Simulation summary

a-SiO₂ (4.1 F/nm²), etch step (*O)3SiF + CHF3(g) → (*O)2SiF2 + *OCHF2 (CHF3 breaking the Si-O back bond), at the Si that starts bonded to F at 1.56, O at 1.61, O at 1.62 and O at 1.64 Å, whose 1.64 Å bond breaks, 1.45 nm² cell
functional: HSE06-D3(BJ)//r2SCAN+rVV10 with a ωB97M-V cluster correction
remark: not checked against measurements; one patch of a glass that a learned potential made; one site of one small amorphous model; the surface is metastable, as it has a lower form
adsorption energy of the pre-reaction complex (negative if exothermic): -0.32 eV
ΔE (separated reactants → product): -1.28 eV

H-terminated Ge(110) (one H per surface Ge atom), etch step (*Ge)(*GeH)2Ge• + CH2F2(g) → (*Ge)(*GeH)2GeF + CH2F(g) (the dangling bond taking F from CH2F2), 1.36 nm² cell
functional: HSE06-D3(BJ)//r2SCAN+rVV10 with a ωB97M-V cluster correction
remark: not checked against measurements
adsorption energy of the pre-reaction complex (negative if exothermic): -0.15 eV
ΣE(isolated products) − ΣE(isolated reactants): 0.38 eV
reaction energy before product desorption (relative to isolated reactants): 0.26 eV
E_des of the gaseous product: 0.12 eV

hydroxylated anatase TiO₂(001) surface with a terminal OH density of 4.7 nm⁻², reaction O-Ti(NEtMe)3* + H2O → O-Ti(NEtMe)2(OH)* + HNEtMe (co-reactant's ligand exchange; following O-H* + Ti(NEtMe)4 → O-Ti(NEtMe)3* + HNEtMe; the grafted Ti is bonded to one O of the surface), 1.28 nm² cell
functional: RPBE//r2SCAN+rVV10
remark: not checked against measurements; the starting surface has a lower form
precursor-state adsorption energy before reaction (negative = bound): 0.21 eV
energy change on going from the separated reactants to the separated products: -1.03 eV
energy of the adsorbed products relative to the separated reactants, before desorption: -0.26 eV
energy required to desorb the gaseous product: -0.76 eV

a-Si₃N₄ surface model with 4.3 NH₂ sites and 4.3 NH sites per nm², etch step (*N)2(*NH)SiF + HCl(g) → (*N)(*NH)SiClF + *NH (HCl breaking the Si-N back bond (to *N)), at the Si that starts bonded to F at 1.61, N at 1.70, N at 1.78 and N at 1.82 Å, whose 1.78 Å bond breaks, 1.16 nm² cell
functional: RPBE//r2SCAN+rVV10
remark: not checked against measurements; a proton is already shared or passed in the adsorbed state; one patch of a glass that a learned potential made; one site of one small amorphous model; the surface is metastable, as it has a lower form
adsorption energy of the pre-reaction complex (negative if exothermic): -0.61 eV